Calculated properties

## zinc blende SiGe (F-43m), Al on the Si site, 1/16 substitution
PBEsol results
substitution energy: 0.35 eV

## Al<sub>3</sub>Pt<sub>2</sub> (P-3m1), Pd on the Pt site, 1/12 substitution
PBE results
substitution energy: 0.65 eV

## Ti6Ni16Ge7 (Fm-3m), Mo substituting for Ti, 1 in 6
PET-OMat-S (machine-learned potential) results
substitution energy: 1.52 eV

## 2H-tungsten disulfide (P6<sub>3</sub>/mmc), As on the S site, 1-in-16 doping, with +3% equibiaxial strain parallel to (0001)
optB88-vdW results
remark: doubtful: it includes the strain energy of another functional's geometry
substitution energy: 2.24 eV